Simulation summary

1. vitreous Si4O5N2, reaction Si-N + HF → Si-F + H-N of one molecule with one Si-N bond, at one 1.84 Å bond picked for a low product, with the attacked Si bonded to 3 O and 1 N, and the leaving N to 3 Si at angles of 110° and 142° to the bond, with the molecule beside it, before it reacts: r2SCAN+rVV10 (remark: a learned potential made the glass) Bader charge on the attacked Si atom 3.20 e, net Bader charge on the departing N -2.24 e, q_Bader(F of the molecule) -0.81 e, Bader effective charge of the H atom that undergoes transfer 0.73 e
2. hydrogenated amorphous silicon carbide (a-SiC:H, 42 at.% H, Si40C44H60 cell), reaction Si-CH3 + NH3 → Si-NH2 + CH4 of one molecule with one Si-CH3 bond, at one 1.87 Å bond picked for a low transition state, with the attacked Si bonded to 1 H and 3 C, and the leaving C to 3 H and 1 Si at angles of 107°, 112° and 114° to the bond, in the product: r2SCAN+rVV10 (remark: the glass is a bond-switching model) Bader charge on the attacked Si atom 2.80 e, q_Bader(N of the molecule) -1.61 e